According to transition-state theory on optB88-vdW//r²SCAN+rVV10, the reaction O-H* + Ru(tmm)(CO)3 → O-Ru(CO)3(tmm·H)* (Ru(tmm)(CO)3 = tricarbonyl(trimethylenemethane)ruthenium) at a full inhibitor layer of butyltrihydroxysilane (bound by Si(nBu)(OH)3 + H* → SiC4H11O2* + H2O; 2.8 per nm²), less one molecule per cell, on amorphous SiO₂ with 4.1 OH per 100 Å² of surface (lateral cell area 1.45 nm², under 10 Pa of gas) (remark: not checked against measurements; one patch of a glass that a learned potential made; the slab has a lower form; with estimated vibrations) has an Arrhenius activation energy of the surface reaction starting from the adsorbed state at 250 °C of 0.84 eV, a log10[k(250 °C)/s⁻¹] for the adsorbed precursor state reacting of 3.9, a lg(k_rev/s⁻¹), T = 250 °C of 4.7 and a log10(r_fwd / s⁻¹) per site at 250 °C, reverse reaction neglected of -1.8.